Relaxed structures from a DFT study of Zn(C2H5)2 adsorbed on Ir(111) precovered with 6.8 Cl per nm²

They can include metastable forms and reference structures, such as a clean host or a free molecule. Learned potentials proposed many of the starting structures, and made any amorphous part.

A slab (C4Cl7H10Ir96Zn), relaxed in rev-vdW-DF2 with the first 64 atoms held:
118
Lattice="10.9144 0 0 -5.4572 9.4522 0 0 0 30" pbc="T T F"
Ir 1.364 0.788 6
Ir 4.093 0.788 6
Ir 6.822 0.788 6
Ir 9.55 0.788 6
Ir 0 3.151 6
Ir 2.729 3.151 6
Ir 5.457 3.151 6
Ir 8.186 3.151 6
Ir -1.364 5.514 6
Ir 1.364 5.514 6
Ir 4.093 5.514 6
Ir 6.822 5.514 6
Ir -2.729 7.877 6
Ir 0 7.877 6
Ir 2.729 7.877 6
Ir 5.457 7.877 6
Ir 0 0 8.228
Ir 2.729 0 8.228
Ir 5.457 0 8.228
Ir 8.186 0 8.228
Ir -1.364 2.363 8.228
Ir 1.364 2.363 8.228
Ir 4.093 2.363 8.228
Ir 6.822 2.363 8.228
Ir -2.729 4.726 8.228
Ir 0 4.726 8.228
Ir 2.729 4.726 8.228
Ir 5.457 4.726 8.228
Ir -4.093 7.089 8.228
Ir -1.364 7.089 8.228
Ir 1.364 7.089 8.228
Ir 4.093 7.089 8.228
Ir 0 1.575 10.456
Ir 2.729 1.575 10.456
Ir 5.457 1.575 10.456
Ir 8.186 1.575 10.456
Ir -1.364 3.938 10.456
Ir 1.364 3.938 10.456
Ir 4.093 3.938 10.456
Ir 6.822 3.938 10.456
Ir -2.729 6.301 10.456
Ir 0 6.301 10.456
Ir 2.729 6.301 10.456
Ir 5.457 6.301 10.456
Ir -4.093 8.665 10.456
Ir -1.364 8.665 10.456
Ir 1.364 8.665 10.456
Ir 4.093 8.665 10.456
Ir 1.364 0.788 12.684
Ir 4.093 0.788 12.684
Ir 6.822 0.788 12.684
Ir 9.55 0.788 12.684
Ir 0 3.151 12.684
Ir 2.729 3.151 12.684
Ir 5.457 3.151 12.684
Ir 8.186 3.151 12.684
Ir -1.364 5.514 12.684
Ir 1.364 5.514 12.684
Ir 4.093 5.514 12.684
Ir 6.822 5.514 12.684
Ir -2.729 7.877 12.684
Ir 0 7.877 12.684
Ir 2.729 7.877 12.684
Ir 5.457 7.877 12.684
Ir 8.196 0.009 14.885
Ir 6.818 2.36 14.875
Ir 9.54 2.362 14.926
Ir -2.724 4.73 14.863
Ir -0.003 4.708 14.889
Ir 2.735 4.72 14.908
Ir 5.464 4.72 14.873
Ir -4.083 7.079 14.934
Ir -1.358 7.09 14.946
Ir 1.365 7.088 14.871
Ir 4.11 7.09 14.886
Ir -5.45 9.448 14.941
Ir 0.001 9.444 14.944
Ir 2.748 0.004 14.966
Ir 1.381 2.362 14.952
Ir 4.098 2.356 14.963
Ir 6.835 3.938 17.006
Ir 2.749 6.296 17.001
Ir 1.376 8.649 17.042
Ir -0.002 1.57 17.115
Ir 5.485 1.583 17.1
Ir 8.194 1.593 17.093
Ir -1.384 3.921 17.07
Ir 1.354 3.921 17.103
Ir 4.125 3.947 17.09
Ir -2.733 6.297 17.093
Ir 0.022 6.274 17.069
Ir 5.485 6.294 17.1
Ir -4.09 8.655 17.124
Ir 4.134 8.68 17.107
Ir 2.747 1.592 17.175
Ir -1.338 8.638 17.164
Cl 2.737 8.043 19.029
Cl 6.81 1.722 19.149
Cl -2.426 4.971 19.125
Cl 0.917 5.152 19.14
Cl 4.798 5.096 19.152
Zn 0.626 0.391 19.309
Cl 2.862 1.877 19.513
Cl -1.04 8.39 19.451
H -1.048 2.445 19.743
H -3.823 7.525 20.019
C -0.642 1.65 20.374
H 9.491 0.905 20.589
C -4.286 8.333 20.596
H 4.691 7.376 20.871
H -3.506 8.894 21.132
H 0.886 2.884 21.299
C 5.475 7.878 21.455
C 0.099 2.17 21.58
H 5.01 8.699 22.021
H 0.557 1.373 22.185
H -0.61 2.713 22.236
H 5.833 7.137 22.195

A slab (C4Cl7H10Ir96Zn), relaxed in rev-vdW-DF2 with the first 64 atoms held:
118
Lattice="10.9144 0 0 -5.4572 9.4522 0 0 0 30" pbc="T T F"
Ir 1.364 0.788 6
Ir 4.093 0.788 6
Ir 6.822 0.788 6
Ir 9.55 0.788 6
Ir 0 3.151 6
Ir 2.729 3.151 6
Ir 5.457 3.151 6
Ir 8.186 3.151 6
Ir -1.364 5.514 6
Ir 1.364 5.514 6
Ir 4.093 5.514 6
Ir 6.822 5.514 6
Ir -2.729 7.877 6
Ir 0 7.877 6
Ir 2.729 7.877 6
Ir 5.457 7.877 6
Ir 0 0 8.228
Ir 2.729 0 8.228
Ir 5.457 0 8.228
Ir 8.186 0 8.228
Ir -1.364 2.363 8.228
Ir 1.364 2.363 8.228
Ir 4.093 2.363 8.228
Ir 6.822 2.363 8.228
Ir -2.729 4.726 8.228
Ir 0 4.726 8.228
Ir 2.729 4.726 8.228
Ir 5.457 4.726 8.228
Ir -4.093 7.089 8.228
Ir -1.364 7.089 8.228
Ir 1.364 7.089 8.228
Ir 4.093 7.089 8.228
Ir 0 1.575 10.456
Ir 2.729 1.575 10.456
Ir 5.457 1.575 10.456
Ir 8.186 1.575 10.456
Ir -1.364 3.938 10.456
Ir 1.364 3.938 10.456
Ir 4.093 3.938 10.456
Ir 6.822 3.938 10.456
Ir -2.729 6.301 10.456
Ir 0 6.301 10.456
Ir 2.729 6.301 10.456
Ir 5.457 6.301 10.456
Ir -4.093 8.665 10.456
Ir -1.364 8.665 10.456
Ir 1.364 8.665 10.456
Ir 4.093 8.665 10.456
Ir 1.364 0.788 12.684
Ir 4.093 0.788 12.684
Ir 6.822 0.788 12.684
Ir 9.55 0.788 12.684
Ir 0 3.151 12.684
Ir 2.729 3.151 12.684
Ir 5.457 3.151 12.684
Ir 8.186 3.151 12.684
Ir -1.364 5.514 12.684
Ir 1.364 5.514 12.684
Ir 4.093 5.514 12.684
Ir 6.822 5.514 12.684
Ir -2.729 7.877 12.684
Ir 0 7.877 12.684
Ir 2.729 7.877 12.684
Ir 5.457 7.877 12.684
Ir 5.447 0.015 14.892
Ir 8.19 0 14.947
Ir 1.383 2.359 14.926
Ir 4.093 2.362 14.943
Ir 6.826 2.365 14.86
Ir 9.552 2.353 14.944
Ir -2.73 4.728 14.878
Ir 0.002 4.713 14.877
Ir 2.744 4.716 14.877
Ir 5.466 4.735 14.874
Ir -1.367 7.093 14.909
Ir 1.376 7.096 14.869
Ir 4.099 7.098 14.946
Ir 5.464 9.431 14.945
Ir -4.086 7.099 14.979
Ir -2.735 9.451 14.974
Ir 6.837 3.939 17.003
Ir 0.008 6.29 16.997
Ir 2.727 6.313 17.038
Ir 0.019 1.571 17.082
Ir 5.476 1.6 17.058
Ir 8.195 1.589 17.123
Ir -1.361 3.92 17.102
Ir 1.368 3.905 17.069
Ir 4.128 3.94 17.069
Ir -2.716 6.278 17.106
Ir 5.473 6.289 17.117
Ir -1.348 8.667 17.094
Ir 1.353 8.665 17.075
Ir 2.731 1.589 17.162
Ir -4.074 8.635 17.249
Ir 4.092 8.656 17.175
Cl 1.458 5.437 18.999
Cl 6.823 2.064 19.143
Cl 4.861 5.04 19.132
Cl -0.059 8.489 19.146
Cl -1.987 5.107 19.155
Zn 9.801 1.609 19.398
C -3.857 8.638 19.401
Cl 2.927 2.016 19.454
Cl 3.66 8.662 19.535
H -2.8 8.888 19.54
H 1.022 0.088 19.652
H -3.679 6.58 20.129
H 5.607 7.277 20.311
C -4.237 7.503 20.323
H 0.06 3.253 20.889
C -0.642 2.442 21.132
H -3.985 7.822 21.352
H -1.586 2.893 21.482
H 0.904 1.056 21.805
C -0.063 1.46 22.14
H 10.179 0.61 22.329
H 0.113 1.958 23.111

A slab (C4Cl7H10Ir96Zn), relaxed in rev-vdW-DF2 with the first 64 atoms held:
118
Lattice="10.9144 0 0 -5.4572 9.4522 0 0 0 30" pbc="T T F"
Ir 1.364 0.788 6
Ir 4.093 0.788 6
Ir 6.822 0.788 6
Ir 9.55 0.788 6
Ir 0 3.151 6
Ir 2.729 3.151 6
Ir 5.457 3.151 6
Ir 8.186 3.151 6
Ir -1.364 5.514 6
Ir 1.364 5.514 6
Ir 4.093 5.514 6
Ir 6.822 5.514 6
Ir -2.729 7.877 6
Ir 0 7.877 6
Ir 2.729 7.877 6
Ir 5.457 7.877 6
Ir 0 0 8.228
Ir 2.729 0 8.228
Ir 5.457 0 8.228
Ir 8.186 0 8.228
Ir -1.364 2.363 8.228
Ir 1.364 2.363 8.228
Ir 4.093 2.363 8.228
Ir 6.822 2.363 8.228
Ir -2.729 4.726 8.228
Ir 0 4.726 8.228
Ir 2.729 4.726 8.228
Ir 5.457 4.726 8.228
Ir -4.093 7.089 8.228
Ir -1.364 7.089 8.228
Ir 1.364 7.089 8.228
Ir 4.093 7.089 8.228
Ir 0 1.575 10.456
Ir 2.729 1.575 10.456
Ir 5.457 1.575 10.456
Ir 8.186 1.575 10.456
Ir -1.364 3.938 10.456
Ir 1.364 3.938 10.456
Ir 4.093 3.938 10.456
Ir 6.822 3.938 10.456
Ir -2.729 6.301 10.456
Ir 0 6.301 10.456
Ir 2.729 6.301 10.456
Ir 5.457 6.301 10.456
Ir -4.093 8.665 10.456
Ir -1.364 8.665 10.456
Ir 1.364 8.665 10.456
Ir 4.093 8.665 10.456
Ir 1.364 0.788 12.684
Ir 4.093 0.788 12.684
Ir 6.822 0.788 12.684
Ir 9.55 0.788 12.684
Ir 0 3.151 12.684
Ir 2.729 3.151 12.684
Ir 5.457 3.151 12.684
Ir 8.186 3.151 12.684
Ir -1.364 5.514 12.684
Ir 1.364 5.514 12.684
Ir 4.093 5.514 12.684
Ir 6.822 5.514 12.684
Ir -2.729 7.877 12.684
Ir 0 7.877 12.684
Ir 2.729 7.877 12.684
Ir 5.457 7.877 12.684
Ir 0.002 -0.001 14.866
Ir 5.464 0.002 14.937
Ir -1.35 2.369 14.909
Ir 4.086 2.356 14.889
Ir 6.832 2.356 14.867
Ir -0.005 4.72 14.916
Ir 2.745 4.716 14.917
Ir 5.459 4.734 14.889
Ir 8.186 4.719 14.936
Ir -4.089 7.088 14.872
Ir 1.367 7.097 14.914
Ir -2.726 9.449 14.872
Ir 2.729 9.436 14.91
Ir 1.366 2.367 14.975
Ir -1.349 7.08 14.969
Ir 4.091 7.086 14.971
Ir 5.488 1.562 17.049
Ir 8.179 1.579 17.022
Ir 6.847 3.918 17.047
Ir -4.086 8.661 17.004
Ir 0.015 1.559 17.105
Ir 2.723 1.557 17.116
Ir 1.377 3.902 17.101
Ir 4.086 3.941 17.072
Ir -2.731 6.314 17.112
Ir -0.021 6.314 17.092
Ir 2.769 6.309 17.096
Ir 5.471 6.315 17.113
Ir -1.377 8.66 17.111
Ir 4.115 8.66 17.102
Ir -1.367 3.927 17.157
Ir 1.375 8.672 17.159
Cl 5.46 3.145 19.003
Cl 1.404 5.51 19.009
Cl 10.269 0.367 19.138
Cl 3.286 0.315 19.153
Cl 6.81 6.452 19.155
Cl -1.589 3.773 19.486
Cl 1.384 8.875 19.474
H 1.159 2.619 20.267
H -1.02 7.055 20.311
H 2.484 3.499 21.054
C 1.628 2.831 21.241
C -1.203 6.798 21.369
H -2.278 6.572 21.47
H 2.043 1.876 21.612
Zn -0.292 5.071 21.654
H -1.321 8.861 22.079
C 0.635 3.428 22.236
H 0.297 8.158 22.203
C -0.775 7.926 22.302
H -0.178 2.713 22.452
H 1.123 3.663 23.195
H -0.968 7.686 23.358

A slab (C4Cl7H10Ir96Zn), relaxed in rev-vdW-DF2 with the first 64 atoms held:
118
Lattice="10.9144 0 0 -5.4572 9.4522 0 0 0 30" pbc="T T F"
Ir 1.364 0.788 6
Ir 4.093 0.788 6
Ir 6.822 0.788 6
Ir 9.55 0.788 6
Ir 0 3.151 6
Ir 2.729 3.151 6
Ir 5.457 3.151 6
Ir 8.186 3.151 6
Ir -1.364 5.514 6
Ir 1.364 5.514 6
Ir 4.093 5.514 6
Ir 6.822 5.514 6
Ir -2.729 7.877 6
Ir 0 7.877 6
Ir 2.729 7.877 6
Ir 5.457 7.877 6
Ir 0 0 8.228
Ir 2.729 0 8.228
Ir 5.457 0 8.228
Ir 8.186 0 8.228
Ir -1.364 2.363 8.228
Ir 1.364 2.363 8.228
Ir 4.093 2.363 8.228
Ir 6.822 2.363 8.228
Ir -2.729 4.726 8.228
Ir 0 4.726 8.228
Ir 2.729 4.726 8.228
Ir 5.457 4.726 8.228
Ir -4.093 7.089 8.228
Ir -1.364 7.089 8.228
Ir 1.364 7.089 8.228
Ir 4.093 7.089 8.228
Ir 0 1.575 10.456
Ir 2.729 1.575 10.456
Ir 5.457 1.575 10.456
Ir 8.186 1.575 10.456
Ir -1.364 3.938 10.456
Ir 1.364 3.938 10.456
Ir 4.093 3.938 10.456
Ir 6.822 3.938 10.456
Ir -2.729 6.301 10.456
Ir 0 6.301 10.456
Ir 2.729 6.301 10.456
Ir 5.457 6.301 10.456
Ir -4.093 8.665 10.456
Ir -1.364 8.665 10.456
Ir 1.364 8.665 10.456
Ir 4.093 8.665 10.456
Ir 1.364 0.788 12.684
Ir 4.093 0.788 12.684
Ir 6.822 0.788 12.684
Ir 9.55 0.788 12.684
Ir 0 3.151 12.684
Ir 2.729 3.151 12.684
Ir 5.457 3.151 12.684
Ir 8.186 3.151 12.684
Ir -1.364 5.514 12.684
Ir 1.364 5.514 12.684
Ir 4.093 5.514 12.684
Ir 6.822 5.514 12.684
Ir -2.729 7.877 12.684
Ir 0 7.877 12.684
Ir 2.729 7.877 12.684
Ir 5.457 7.877 12.684
Ir 0.003 0.006 14.938
Ir 5.466 -0.001 14.942
Ir 8.205 0.015 14.884
Ir 6.824 2.361 14.865
Ir -2.727 4.727 14.874
Ir -0.002 4.703 14.88
Ir 2.734 4.705 14.884
Ir 5.462 4.724 14.871
Ir -4.086 7.084 14.946
Ir -1.357 7.09 14.93
Ir 1.368 7.091 14.865
Ir 4.101 7.089 14.909
Ir 2.741 -0.001 14.958
Ir 1.373 2.346 14.967
Ir -1.346 2.361 14.959
Ir 4.094 2.352 14.961
Ir 6.827 3.937 17.001
Ir 0.016 6.298 17.027
Ir 2.743 6.283 16.999
Ir 5.476 1.581 17.089
Ir 8.18 1.604 17.069
Ir -1.385 3.942 17.092
Ir 1.361 3.904 17.08
Ir 4.122 3.939 17.081
Ir -2.734 6.3 17.1
Ir 5.478 6.294 17.106
Ir -4.103 8.653 17.11
Ir 1.406 8.659 17.058
Ir 4.123 8.67 17.094
Ir 2.731 1.578 17.185
Ir -1.323 8.638 17.169
Ir -0.022 1.582 17.253
Cl 1.278 5.419 18.999
Cl 6.769 1.96 19.127
Cl -2.238 5.122 19.149
Cl 2.794 8.391 19.121
Cl 4.8 5.109 19.154
C -0.35 1.465 19.38
H 9.529 1.121 19.494
Cl -0.77 8.371 19.511
Zn -3.123 8.822 19.549
H 0.291 0.614 19.649
Cl 2.97 1.738 19.561
H -0.84 3.429 20.194
C -0.113 2.622 20.326
H 0.896 3.041 20.262
H 6.561 6.821 20.458
C -4.049 7.746 20.965
H 4.846 8.564 21.102
H -0.24 2.24 21.357
H -3.185 7.52 21.612
C 5.725 8.382 21.736
H -4.903 9.339 22.199
H 5.398 7.714 22.553

A slab (C4Cl7H10Ir96Zn), relaxed in rev-vdW-DF2 with the first 64 atoms held:
118
Lattice="10.9144 0 0 -5.4572 9.4522 0 0 0 30" pbc="T T F"
Ir 1.364 0.788 6
Ir 4.093 0.788 6
Ir 6.822 0.788 6
Ir 9.55 0.788 6
Ir 0 3.151 6
Ir 2.729 3.151 6
Ir 5.457 3.151 6
Ir 8.186 3.151 6
Ir -1.364 5.514 6
Ir 1.364 5.514 6
Ir 4.093 5.514 6
Ir 6.822 5.514 6
Ir -2.729 7.877 6
Ir 0 7.877 6
Ir 2.729 7.877 6
Ir 5.457 7.877 6
Ir 0 0 8.228
Ir 2.729 0 8.228
Ir 5.457 0 8.228
Ir 8.186 0 8.228
Ir -1.364 2.363 8.228
Ir 1.364 2.363 8.228
Ir 4.093 2.363 8.228
Ir 6.822 2.363 8.228
Ir -2.729 4.726 8.228
Ir 0 4.726 8.228
Ir 2.729 4.726 8.228
Ir 5.457 4.726 8.228
Ir -4.093 7.089 8.228
Ir -1.364 7.089 8.228
Ir 1.364 7.089 8.228
Ir 4.093 7.089 8.228
Ir 0 1.575 10.456
Ir 2.729 1.575 10.456
Ir 5.457 1.575 10.456
Ir 8.186 1.575 10.456
Ir -1.364 3.938 10.456
Ir 1.364 3.938 10.456
Ir 4.093 3.938 10.456
Ir 6.822 3.938 10.456
Ir -2.729 6.301 10.456
Ir 0 6.301 10.456
Ir 2.729 6.301 10.456
Ir 5.457 6.301 10.456
Ir -4.093 8.665 10.456
Ir -1.364 8.665 10.456
Ir 1.364 8.665 10.456
Ir 4.093 8.665 10.456
Ir 1.364 0.788 12.684
Ir 4.093 0.788 12.684
Ir 6.822 0.788 12.684
Ir 9.55 0.788 12.684
Ir 0 3.151 12.684
Ir 2.729 3.151 12.684
Ir 5.457 3.151 12.684
Ir 8.186 3.151 12.684
Ir -1.364 5.514 12.684
Ir 1.364 5.514 12.684
Ir 4.093 5.514 12.684
Ir 6.822 5.514 12.684
Ir -2.729 7.877 12.684
Ir 0 7.877 12.684
Ir 2.729 7.877 12.684
Ir 5.457 7.877 12.684
Ir 2.736 0.007 14.935
Ir 5.45 0.017 14.889
Ir 8.195 0 14.947
Ir 10.91 0 14.944
Ir 4.09 2.36 14.948
Ir 6.832 2.357 14.873
Ir 0.001 4.703 14.877
Ir 2.739 4.713 14.881
Ir 5.466 4.726 14.865
Ir 8.184 4.727 14.875
Ir -1.365 7.091 14.906
Ir 1.377 7.097 14.867
Ir 4.098 7.092 14.936
Ir -1.348 2.349 14.96
Ir 1.364 2.342 14.97
Ir -4.094 7.09 14.965
Ir 6.838 3.937 17.001
Ir 0.007 6.289 16.993
Ir 2.734 6.311 17.039
Ir 5.481 1.606 17.068
Ir 8.198 1.58 17.101
Ir -1.376 3.947 17.07
Ir 1.377 3.919 17.061
Ir 4.126 3.944 17.062
Ir -2.728 6.302 17.123
Ir 5.481 6.283 17.137
Ir -4.088 8.68 17.108
Ir -1.366 8.667 17.093
Ir 1.345 8.665 17.067
Ir 2.74 1.573 17.174
Ir 4.088 8.663 17.155
Ir 0.001 1.583 17.284
Cl 1.506 5.423 19.016
Cl 6.957 1.966 19.139
Cl -0.053 8.437 19.121
Cl 4.913 4.95 19.169
Cl -2.001 5.124 19.157
C -0.094 2.121 19.386
H 0.612 2.958 19.438
Zn 6.323 7.618 19.401
Cl 3.208 1.736 19.451
H -1.106 2.523 19.527
Cl 3.717 8.272 19.463
H 1.09 0.512 20.299
C 0.22 1.15 20.506
H 10.273 0.528 20.765
H -3.57 6.233 21.207
C -3.99 7.25 21.25
H 0.489 1.743 21.4
H -3.162 7.95 21.443
H 4.989 6.664 22.085
C 5.818 7.357 22.291
H 5.397 8.371 22.347
H 6.205 7.113 23.297
